Formula; Space group; Theory; Bulk modulus [GPa]
monoclinic Ga2Al2SiO8; Cm, no. 8; SevenNet-0 (machine-learned potential); 167